formula  system  theory  remark  lg of the uptake rate on TaN(100) relative to that on SiO₂, at 250 °C  lg of the uptake rate on TaN(100) relative to that on SiO₂, at 400 °C  lg of the uptake rate on TaN(100) relative to that on SiO₂, at 550 °C
bare cubic TaN(100), distorted versus amorphous SiO2 with 4.1 OH per nm²  initial uptake of MoOCl4 with no inhibitor, P_prec = 10 Pa  transition-state theory on rev-vdW-DF2//r2SCAN+rVV10 (no better than guessing on published processes)  this method missed its lab check on sticking probabilities; first steps on ideal surfaces, not a film's selectivity; one patch of a glass that a learned potential made; the slab has a lower form; this approach missed its lab check on selectivity; uptake on TaN(100) may be too high  2.3  2.9  3.2